First-principles data

Mg2Zn2Se3Te (P3m1) by PBE0 -> computed band gap 2.32 eV
YGa3O6 (R3), -2% biaxial strain in the (0001) plane by MACE-MPA-0 (machine-learned potential) -> energy relative to the unstrained cell 10.34 meV/atom, mean in-plane stress, positive in tension -7.651 GPa
SnWO5 (Pm), uniaxial strain ∥ [001]: -2.4% by GGA-PBE (remark: doubtful) -> hole mass (harmonic mean over directions) 2.101 m_e
MgSiNSb (P3m1), uniaxial strain ∥ [0001]: +2%, transverse dimensions constant by RPBE -> lowest optical phonon at the zone centre (negative if imaginary) 116.5 cm⁻¹
Ag (I4/mmm) by LDA -> computed band gap 0.00 eV; vs experiment: Ag (Fm-3m): band gap = 0 eV (a metal, no gap)
AlNbO4 (P-1) by r²SCAN -> lowest optical phonon at the zone centre (negative if imaginary) 86.85 cm⁻¹, mean electronic relative permittivity 4.147, long-wavelength refractive index (mean over directions) 2.037
OsMnCoSi (F-43m) by GGA-PBEsol -> density 11.58 g/cm³, mean distance to the nearest neighbour 2.492 Å, lattice constant a 5.754 Å, mean distance from the Os site to its 8 nearest neighbours 2.492 Å
Hf5CN4 (C2/m), uniaxial strain ∥ [010]: -1% by GGA-PBE -> volume 11.8 Å³/atom